First-principles data

| Compound | Case | Theory | Remark | Result |
|---|---|---|---|---|
| La replacing Hf in the TiN(001)/m-HfO₂(010)/TiN(001) stack with 7.5 additional O per square nanometre | distance to the outermost electrode plane 5.7 Å, interface 1, in HfO₂ (monoclinic), coordination 7 O, sheet density 9.4×10¹³ cm⁻² | HSE06 hybrid DFT | one site in one model; far spins add noise; a hybrid's energy for a metal is a doubtful reference; not checked against measurements | formation energy at the electrode's Fermi level (against double hcp La and hcp Hf) 1.91 eV |
| H-for-O substitution in amorphous HfO₂ and amorphous SiO₂ sandwiched between TiN(001) electrodes with 1.7 extra O per nm² | 10.9 Å from the electrode's outer plane at interface 1 (with the amorphous HfO2) and 1.3 Å from the boundary between the oxides, in the amorphous HfO2, at a site bonded to 3 Hf, 8.6×10¹³ per cm² | HSE06 hybrid DFT | one site in one model; includes a wider rearrangement of the stack; a lone defect's would differ; not checked against measurements | formation energy at the electrode's Fermi level (against H2 molecules and O2 molecules) 5.81 eV |